Computed values

bare monoclinic HfO2(-111), reaction ZnEt2 → ZnEt* + Et* (dissociative adsorption), 1.31 nm² cell by r2SCAN+rVV10 (remark: charges from the smooth valence density) → Bader atomic charge on the reacting Hf centre at the saddle point 2.60 e, Bader atomic charge on the reacting O centre at the saddle point -1.26 e, Bader atomic charge on the reacting Zn centre at the saddle point 0.97 e, Bader atomic charge on the reacting C centre at the saddle point -0.42 e
α-cristobalite SiO₂(101) bearing 4.9 single silanols per nm² plus 2.5 added HF per nm², one impact of a neutral 25 eV Ar atom, normal incidence, aimed 0.1 Å from the highest Si atom, on a line passing 0.65 Å from an F 0.4 Å above the top and 0.10 Å from an Si 1.1 Å below the top, slab at 0 K by r2SCAN molecular dynamics (remark: not checked against measurements; a longer run might end differently; one trajectory, not a mean) → broken-bond count in the slab among the atoms that remain, after relaxation 5, post-relaxation number of new bonds between the remaining slab atoms 6